Simulation summary

Task: estimate the SCAN+rVV10 result for a Bi atom occupying a Ca lattice site (Bi_Ca) in CaV2O5 (space group P2_1/m, no. 11) (1 in 4) (remark: doubtful).
Answer: total spin magnetic moment of the cell 0.046 μB and maximum local spin moment 1.210 μB

Q: What does GAM give for a Mn substitutional (Mn_Ge) (site 1 of 2) in germanium (space group P4_32_12, no. 96) (1 in 48)?
A: The total spin magnetic moment of the cell is 2.999 μB and the maximum local spin moment is 3.789 μB.

Q: What does LDA give for W substituting for Si in HfSiO4 (space group I41/amd) (1 in 8)?
A: The total spin magnetic moment of the cell is 2 μB and the maximum local spin moment is 1.271 μB.

Task: estimate the r2SCAN+D3(BJ)-ATM result for the neutral H interstitial (H_i) in Ga2Al2PAs3 (space group Pmm2, no. 25) (32-atom cell).
Answer: total spin magnetic moment of the cell 0.979 μB and maximum local spin moment 0.080 μB

Task: estimate the HSE12s result for a Mg atom occupying a W lattice site (Mg_W) in trirutile WV2O6 (1 in 4).
Answer: total spin magnetic moment of the cell 12 μB and maximum local spin moment 1.634 μB

Q: What does r2SCAN-L give for a Nb atom occupying a Co lattice site (Nb_Co) in CsCl-type cobalt monosilicide (25% Nb) (remark: doubtful)?
A: The total spin magnetic moment of the cell is 0.905 μB and the maximum local spin moment is 0.422 μB.

Q: What does PBEsol+SOC give for a Ni atom occupying an Al lattice site (Ni_Al) (6-fold site) in sillimanite (Al2SiO5) (space group Pnma, no. 62) (1 in 8)?
A: The total spin magnetic moment of the cell is 1.001 μB, the maximum local spin moment is 0.786 μB and the largest absolute orbital contribution to an atom's magnetic moment is 0.074 μB.

Task: estimate the PBEsol result for a Br atom occupying a S lattice site (Br_S) in Cu2ZnGeS2Te2 (space group C2, no. 5) (1 in 8) (remark: doubtful: the moment doesn't fit the electron count, so bands are partly filled on this k-mesh).
Answer: total spin magnetic moment of the cell 0.661 μB and maximum local spin moment 0.089 μB

Task: estimate the TASK result for a neutral O vacancy (2-fold site) in Ba3MnGe2O8 (space group P-3m1) (28-atom cell).
Answer: total spin magnetic moment of the cell 10 μB and maximum local spin moment 4.627 μB

Q: What does r2SCAN give for a N atom occupying an O lattice site (N_O) (3-fold site) in Rb2H2SeO2Cl4 (space group Cmc2_1, no. 36) (1 in 8)?
A: The total spin magnetic moment of the cell is 1 μB.

Q: What does AM05 give for neutral antisite In on the As sublattice (In_As) (site 2 of 4) in In2AlPAs2 (space group P3m1, no. 156) (48-atom cell) (remark: doubtful)?
A: The total spin magnetic moment of the cell is 0.083 μB.

Q: What does PBEsol give for a neutral Y-site vacancy (V_Y) in Y2Sc4AlN7 (space group R-3m, no. 166) (42-atom cell) (remark: doubtful)?
A: The total spin magnetic moment of the cell is 0.123 μB and the maximum local spin moment is 0.016 μB.

Task: estimate the LDA result for a Bi atom occupying a Te lattice site (Bi_Te) in AgCd2AlTe4 (space group I-42m, no. 121) (1 in 16) (remark: doubtful).
Answer: total spin magnetic moment of the cell 0.267 μB and maximum local spin moment 0.122 μB

Task: estimate the r2SCAN0 result for Mn substituting for Si in FeSi-type RuSi (space group P213) (1 in 16).
Answer: total spin magnetic moment of the cell 3 μB and maximum local spin moment 4.064 μB

Task: estimate the mTASK result for Sb substituting for S (site 1 of 8) in HfZr2SnS8 (space group P3m1) (1 in 24) (remark: doubtful: the moment doesn't fit the electron count, so bands are partly filled on this k-mesh).
Answer: total spin magnetic moment of the cell 0.753 μB and maximum local spin moment 0.179 μB

Q: What does LMBJ give for Bi substituting for Mg (site 2 of 2) in Mg2SiO4 (space group P-3m1) (1 in 12)?
A: The total spin magnetic moment of the cell is 1 μB and the maximum local spin moment is 0.444 μB.